{"formula": "Mo2N", "sg": "I4_1/amd", "case": "random substitution of molybdenum by silicon, 12.0 defects per 100 lattice sites, i.e. 18% of the Mo sublattice, static lattice, directionally averaged", "xc": "PBEsol + Kubo-Greenwood", "remark": "not checked against measurements; the perfect host distorts too; even the perfect host changes shape in PBEsol, so it may not keep this structure; a cell changed shape, which a film might not allow", "ρ0 [μΩ cm]": 139, "specific residual resistivity of the defects ρ0/c [μΩ cm per % of sites]": 12}
{"formula": "ScSi", "sg": "Cmcm", "case": "random substitution of scandium by silicon, 6.2 defects per 100 lattice sites, i.e. 12% of the Sc sublattice, static lattice, directionally averaged", "xc": "PBEsol + Kubo-Greenwood", "remark": "not checked against measurements; many defects may have changed form on relaxing", "ρ0 [μΩ cm]": 99.2, "specific residual resistivity of the defects ρ0/c [μΩ cm per % of sites]": 16}
{"formula": "Al3Ti", "sg": "I4/mmm", "case": "vacancies created by randomly removing Ti atoms, D0₂₂-type, defect concentration 25% on the titanium sublattice, 6.2 per 100 sites overall, no phonons, direction-averaged", "xc": "r2SCAN + Kubo-Greenwood on PBEsol geometries", "remark": "not checked against measurements", "ρ0 [μΩ cm]": 135, "specific residual resistivity of the defects ρ0/c [μΩ cm per % of sites]": 22}
{"formula": "TaSi2", "sg": "P6222", "case": "randomly placed Si vacancies, 12.2 per 100 lattice sites, or 18% of the Si sites, atoms at rest, averaged over directions", "xc": "PBEsol + Kubo-Greenwood", "remark": "not checked against measurements", "ρ0 [μΩ cm]": 186, "specific residual resistivity of the defects ρ0/c [μΩ cm per % of sites]": 15}
{"formula": "TaC", "sg": "Fm-3m", "case": "random substitution of carbon by hydrogen, 5.8 defects per 100 lattice sites, i.e. 12% of the C sublattice, static lattice, directionally averaged", "xc": "PBEsol + Kubo-Greenwood", "remark": "not checked against measurements", "ρ0 [μΩ cm]": 67.8, "specific residual resistivity of the defects ρ0/c [μΩ cm per % of sites]": 12}
{"formula": "RuAl", "sg": "Pm-3m", "case": "random substitution of ruthenium by copper, 6.1 defects per 100 lattice sites, i.e. 12% of the Ru sublattice, static lattice, directionally averaged", "xc": "PBEsol + Kubo-Greenwood", "remark": "not checked against measurements", "ρ0 [μΩ cm]": 26.8, "specific residual resistivity of the defects ρ0/c [μΩ cm per % of sites]": 4.4}
{"formula": "amorphous Ru65P35", "case": "melt-quenched, atoms at rest", "xc": "PBEsol + Kubo-Greenwood", "remark": "the same calculation in r2SCAN missed its lab check on glasses; a learned potential made the glass", "ρ_res [μΩ cm]": 201}
{"formula": "TaN", "sg": "P-6m2", "case": "random substitution of nitrogen by hydrogen, 5.9 defects per 100 lattice sites, i.e. 12% of the N sublattice, static lattice, directionally averaged", "xc": "LDA + Kubo-Greenwood on PBEsol geometries", "remark": "not checked against measurements; over 15% unsure, as the sampled cells differ; unreliable and perhaps mostly an artifact, as the method gives even the perfect crystal a sizable resistivity; the host has few or slow carriers, so it may be off severalfold", "ρ0 [μΩ cm]": 620, "specific residual resistivity of the defects ρ0/c [μΩ cm per % of sites]": 110}
{"formula": "TiSi2", "sg": "Fddd", "case": "vacancies created by randomly removing Ti atoms, 2.9 defects per 100 lattice sites, i.e. 9% of the Ti sublattice, static lattice, directionally averaged", "xc": "LDA + Kubo-Greenwood on PBEsol geometries", "remark": "not checked against measurements", "ρ0 [μΩ cm]": 78.0, "specific residual resistivity of the defects ρ0/c [μΩ cm per % of sites]": 27}
{"formula": "RhAl", "sg": "Pm-3m", "case": "random substitution of rhodium by ruthenium, 6.1 defects per 100 lattice sites, i.e. 12% of the Rh sublattice, static lattice, directionally averaged", "xc": "LDA + Kubo-Greenwood on PBEsol geometries", "remark": "not checked against measurements; over 15% unsure, as the sampled cells differ; the extrapolation to zero broadening is over 20% unsure; the cells have too few levels near the Fermi level for a sure extrapolation", "ρ0 [μΩ cm]": 9.1, "specific residual resistivity of the defects ρ0/c [μΩ cm per % of sites]": 1.5}
{"formula": "VSi2", "sg": "P6_222", "case": "vacancies created by randomly removing V atoms, 3.2 defects per 100 lattice sites, i.e. 10% of the V sublattice, static lattice, directionally averaged", "xc": "r2SCAN + Kubo-Greenwood on PBEsol geometries", "remark": "not checked against measurements; the host has few or slow carriers, so it may be off severalfold", "ρ0 [μΩ cm]": 198, "specific residual resistivity of the defects ρ0/c [μΩ cm per % of sites]": 62}
{"formula": "Ta", "sg": "Im-3m", "case": "randomly placed interstitial H atoms, 3.0 per 100 lattice sites, atoms at rest, averaged over directions", "xc": "LDA + Kubo-Greenwood on PBEsol geometries", "remark": "not checked against measurements", "ρ0 [μΩ cm]": 2.2, "specific residual resistivity of the defects ρ0/c [μΩ cm per % of sites]": 0.73}
{"formula": "CuAl", "sg": "C2/m", "case": "random substitution of aluminum by copper, 3.0 defects per 100 lattice sites, i.e. 6% of the Al sublattice, static lattice, directionally averaged", "xc": "LDA + Kubo-Greenwood on PBEsol geometries", "remark": "not checked against measurements; the extrapolation to zero broadening is over 20% unsure; may be somewhat high, as the method gives the perfect crystal a resistivity too", "ρ0 [μΩ cm]": 6.2, "specific residual resistivity of the defects ρ0/c [μΩ cm per % of sites]": 2.1}
{"formula": "NiSi", "sg": "Pnma", "case": "randomly placed Si atoms on Ni sites, 6.2 per 100 lattice sites, or 12% of the Ni sites, atoms at rest, averaged over directions", "xc": "PBEsol + Kubo-Greenwood", "remark": "not checked against measurements; a cell changed shape, which a film might not allow", "ρ0 [μΩ cm]": 78.8, "specific residual resistivity of the defects ρ0/c [μΩ cm per % of sites]": 13}
{"formula": "NiSi2", "sg": "Fm-3m", "case": "C atoms dispersed at random in the lattice interstices, concentration of 12.1 per 100 host sites, no thermal vibrations, isotropic average", "xc": "LDA + Kubo-Greenwood on PBEsol geometries", "remark": "not checked against measurements; the lattice partly rebuilt itself on relaxing; a cell changed shape, which a film might not allow", "ρ0 [μΩ cm]": 225, "specific residual resistivity of the defects ρ0/c [μΩ cm per % of sites]": 19}
{"formula": "IrAl", "sg": "Pm-3m", "case": "random substitution of aluminum by copper, 11.8 defects per 100 lattice sites, i.e. 24% of the Al sublattice, static lattice, directionally averaged", "xc": "LDA + Kubo-Greenwood on PBEsol geometries", "remark": "not checked against measurements; spin-orbit coupling, which is left out, would probably raise it", "ρ0 [μΩ cm]": 44.9, "specific residual resistivity of the defects ρ0/c [μΩ cm per % of sites]": 3.8}
{"formula": "Al3Sc", "sg": "Pm-3m", "case": "vacancies created by randomly removing Sc atoms, 5.8 defects per 100 lattice sites, i.e. 23% of the Sc sublattice, static lattice, directionally averaged", "xc": "PBEsol + Kubo-Greenwood", "remark": "not checked against measurements", "ρ0 [μΩ cm]": 58.8, "specific residual resistivity of the defects ρ0/c [μΩ cm per % of sites]": 10}
{"formula": "Ta2N", "sg": "P-3m1", "case": "random substitution of nitrogen by chlorine, 3.0 defects per 100 lattice sites, i.e. 9% of the N sublattice, static lattice, directionally averaged", "xc": "PBEsol + Kubo-Greenwood", "remark": "not checked against measurements; many defects may have changed form on relaxing", "ρ0 [μΩ cm]": 57.1, "specific residual resistivity of the defects ρ0/c [μΩ cm per % of sites]": 19}
{"formula": "Cu", "sg": "Fm-3m", "case": "N atoms dispersed at random in the lattice interstices, concentration of 5.8 per 100 host sites, no thermal vibrations, isotropic average", "xc": "r2SCAN + Kubo-Greenwood on PBEsol geometries", "remark": "not checked against measurements", "ρ0 [μΩ cm]": 60.9, "specific residual resistivity of the defects ρ0/c [μΩ cm per % of sites]": 11}
{"formula": "NbSi2", "sg": "P6_222", "case": "antisite mixing between the sublattices, chemical long-range order 0.50 on a scale from 0 for random to 1 for ordered, stationary atoms, mean over directions", "xc": "LDA + Kubo-Greenwood on PBEsol geometries", "remark": "not checked against measurements; the lattice partly rebuilt itself on relaxing; not fully relaxed", "ρ0 [μΩ cm]": 198}
{"formula": "Mo", "sg": "Im-3m", "case": "randomly placed interstitial O atoms, 6.0 per 100 lattice sites, atoms at rest, averaged over directions", "xc": "r2SCAN + Kubo-Greenwood on PBEsol geometries", "remark": "not checked against measurements; not fully relaxed", "ρ0 [μΩ cm]": 44.6, "specific residual resistivity of the defects ρ0/c [μΩ cm per % of sites]": 7.4}
{"formula": "RuSi", "sg": "Pm-3m", "case": "randomly placed Si atoms on Ru sites, 2.8 per 100 lattice sites, or 6% of the Ru sites, atoms at rest, averaged over directions", "xc": "LDA + Kubo-Greenwood on PBEsol geometries", "remark": "not checked against measurements; the extrapolation to zero broadening is over 20% unsure", "ρ0 [μΩ cm]": 22.2, "specific residual resistivity of the defects ρ0/c [μΩ cm per % of sites]": 7.8}
{"formula": "NiAl", "sg": "Pm-3m", "case": "random substitution of aluminum by nickel, 2.8 defects per 100 lattice sites, i.e. 6% of the Al sublattice, static lattice, directionally averaged", "xc": "r2SCAN + Kubo-Greenwood on PBEsol geometries", "remark": "not checked against measurements", "ρ0 [μΩ cm]": 10.3, "specific residual resistivity of the defects ρ0/c [μΩ cm per % of sites]": 3.6}
{"formula": "IrSi", "sg": "Pnma", "case": "antisite mixing between the sublattices, chemical long-range order 0.76 on a scale from 0 for random to 1 for ordered, stationary atoms, mean over directions", "xc": "PBEsol + Kubo-Greenwood", "remark": "not checked against measurements; the true value may be far higher, owing to localization; part may come from the host's own distortion; the lattice partly rebuilt itself on relaxing; a cell changed shape, which a film might not allow", "ρ0 [μΩ cm]": 329}
{"formula": "Al", "sg": "Fm-3m", "case": "randomly placed Si atoms on Al sites, 2.9 per 100 lattice sites, atoms at rest, averaged over directions", "xc": "r2SCAN + Kubo-Greenwood on PBEsol geometries", "remark": "not checked against measurements", "ρ0 [μΩ cm]": 2.0, "specific residual resistivity of the defects ρ0/c [μΩ cm per % of sites]": 0.69}
{"formula": "amorphous Co20Si80 (a-Co20Si80)", "case": "melt-quench model, fixed atomic positions", "xc": "r2SCAN + Kubo-Greenwood on PBEsol geometries", "remark": "this method missed its lab check on glasses; such Si-rich glasses come out far too low; not fully relaxed; a learned potential made the glass", "ρ_res [μΩ cm]": 226}
{"formula": "amorphous TiAl", "case": "melt-quenched, atoms at rest", "xc": "PBEsol + Kubo-Greenwood", "remark": "the same calculation in r2SCAN missed its lab check on glasses; a learned potential made the glass", "ρ_res [μΩ cm]": 185}
{"formula": "Pd2Al3", "sg": "P-3m1", "case": "randomly placed Al atoms on Pd sites, 6.0 per 100 lattice sites, or 15% of the Pd sites, atoms at rest, averaged over directions", "xc": "PBEsol + Kubo-Greenwood", "remark": "not checked against measurements", "ρ0 [μΩ cm]": 45.7, "specific residual resistivity of the defects ρ0/c [μΩ cm per % of sites]": 7.6}
{"formula": "Al3Zr", "sg": "I4/mmm", "case": "randomly placed Zr vacancies, D023 structure, 2.9 per 100 lattice sites, or 12% of the Zr sites, atoms at rest, averaged over directions", "xc": "LDA + Kubo-Greenwood on PBEsol geometries", "remark": "not checked against measurements", "ρ0 [μΩ cm]": 101, "specific residual resistivity of the defects ρ0/c [μΩ cm per % of sites]": 35}
{"formula": "CuAl2", "sg": "I4/mcm", "case": "randomly placed interstitial H atoms, 11.9 per 100 lattice sites, atoms at rest, averaged over directions", "xc": "LDA + Kubo-Greenwood on PBEsol geometries", "remark": "not checked against measurements", "ρ0 [μΩ cm]": 19.9, "specific residual resistivity of the defects ρ0/c [μΩ cm per % of sites]": 1.7}
{"formula": "ZrN", "sg": "Fm-3m", "case": "random substitution of nitrogen by oxygen, 12.0 defects per 100 lattice sites, i.e. 24% of the N sublattice, static lattice, directionally averaged", "xc": "LDA + Kubo-Greenwood on PBEsol geometries", "remark": "not checked against measurements", "ρ0 [μΩ cm]": 21.3, "specific residual resistivity of the defects ρ0/c [μΩ cm per % of sites]": 1.8}
{"formula": "AuAl", "sg": "P21/m", "case": "antisite disorder, long-range order parameter 0.76, where 1 is ordered and 0 random, atoms at rest, averaged over directions", "xc": "r2SCAN + Kubo-Greenwood on PBEsol geometries", "remark": "not checked against measurements; the perfect host distorts too; a cell changed shape, which a film might not allow", "ρ0 [μΩ cm]": 59.3}